Simulation summary

At the r²SCAN+rVV10 level, the band of the O-H stretch of hydrogen-bonded OH bonded to Hf (mixed with the O-H stretch of weakly hydrogen-bonded OH bonded to Si; one mode per cell) at the reacting site after the step O-HfBr3* + H2O → O-HfBr2(OH)* + HBr (earlier: HfBr4 binds at O-H and loses Br as HBr) on α-cristobalite SiO2(101) surface with 4.9 single silanol groups per nm² (computational cell 1.6 nm² in area) (remark: such values missed their lab check in r2SCAN+rVV10; the product may have lower forms) shows an ω_harm of 3640 cm^-1 and a ν̃_harm with H replaced by ²H of 2654 cm^-1.